Simulation summary

Co1 Sn1 in P63/mmc was studied in r²SCAN, where its density equals 8.53 g/cm³, its cohesive energy equals 3.91 eV/atom and its states at Fermi level equals 0.507 per eV per atom. Within r²SCAN, Ga1 Mn2 Si1 in I4/mmm is found to have a density of 6.58 g/cm³, an energy above competing phases of 100 meV/atom, a cohesive energy of 3.70 eV/atom and a states at Fermi level of 0.49 per eV per atom.